With r2SCAN meta-GGA, we obtain for interstitial H near the interface of SiO2 on 4H-SiC(11-20) (2.2 Å into the amorphous SiO2 from interface 1, bonded to 1 O at charge +1, bonded to 1 O at charge -1) (remark: one site in one model; a metastable level in HSE06; the defect moves or rebonds away from this site; the H stays a proton, with its electrons on the stack's own atoms; its depth differs with its charge; the same calculation in HSE06 missed its lab check) a 0/-1 CTL referenced to the 4H-SiC VBM of 1.58 eV.